DFT results

* ZrHf3N (space group P2/m, #10), (001) face: r2SCAN+rVV10 surface energy γ 2.41 J/m^2
* L10 titanium monoaluminide, (001) face: PBEsol surface energy γ 2.32 J/m^2
* TlBrCl (space group Fmm2, #42), (100) face: r2SCAN+rVV10 surface energy γ 0.13 J/m^2
* Al2Mg6Sr (space group P4/mmm, #123), (112) face: r2SCAN+rVV10 surface energy γ 0.82 J/m^2
* Ga2Sr3O6 (space group R3c, #161), (11-20) face: r2SCAN surface energy γ 1.55 J/m^2
* RuV2Ge (space group Ama2, #40), (113) face: r2SCAN surface energy γ 2.34 J/m^2
* Fe3ZrGe2 (space group Pmmn, #59), (101) face: r2SCAN surface energy γ 1.90 J/m^2
* layered perovskite Ti2Ca3O7, (100) face: r2SCAN+rVV10 surface energy γ 1.08 J/m^2
* perovskite VGdO3, (100) face: r2SCAN surface energy γ 1.45 J/m^2
* CePt2In6Pb (space group I4/mmm), (118) surface: RPBE surface energy γ 0.59 J/m^2
* spinel cadmium aluminum sulfide, (110) face: r2SCAN (remark: may be polar) surface energy γ 0.66 J/m^2
* C15 Ir2Nd, (331) face: PBEsol surface energy γ 2.09 J/m^2
* Ga2Au2Sb (space group P-3m1, #164), (10-11) face: r2SCAN (remark: perhaps lowered by a distortion) surface energy γ 0.31 J/m^2
* PbS3 (space group P21/m, #11), (10-3) face: r2SCAN+rVV10 surface energy γ 0.24 J/m^2
* MAX-phase Hf2GeC, (20-21) face: r2SCAN surface energy γ 1.98 J/m^2
* MoGe2 (space group P6222), (11-21) surface: r2SCAN surface energy γ 1.28 J/m^2